Computed values

crystal & case & method & remark & C 1s core-level binding energy (CLBE, from the surface's pre-adsorption vacuum level, aligned to one measured peak) [eV] \\
\hline
dried amorphous SiO2, with strained, exposed Si and 1.4 free OH per nm² & C atom (bonded to 3 H and C; 0.4 Å below the adsorbate-free surface's top heavy atom; one of 2 alike) of intact adsorbed AlEt3, coverage 0.69 per nm² & HSE06 ΔSCF on r²SCAN+rVV10 geometries & its lab check passed, but had no case like this; one small patch, and a learned potential made the glass; the surface is metastable, as it has a lower form; at best metastable, as a reacted form is lower & 289.57 \\
clean monoclinic HfO2(-111) surface & C atom (bonded to 3 H and N; C-N 1.44 Å; one of 7 alike) of intact adsorbed Sn(NMe2)4, adsorbate coverage of 0.76 per nm² & HSE06 ΔSCF on r²SCAN+rVV10 geometries & its lab check passed, but had no case like this & 290.19 \\
clean α-Al2O3(0001) surface & C atom (bonded to 3 H and Al, and to Al of the surface) of intact adsorbed AlMeCl2, adsorbate coverage of 0.73 per nm² & PBEsol ΔSCF on r²SCAN+rVV10 geometries & its lab check passed, but had no case like this & 289.64 \\
a-Si3N4 surface at coverages of 4.3 nm⁻² for NH2 and 4.3 nm⁻² for NH & C atom (in a molecule with no bond to the surface; bonded to 3 H and C; one of 2 alike) of intact adsorbed iPrOH, adsorbate coverage of 0.86 per nm² & r²SCAN ΔSCF on r²SCAN+rVV10 geometries & its lab check passed, but had no case like this; one small patch, and a learned potential made the glass; the surface is metastable, as it has a lower form & 289.17 \\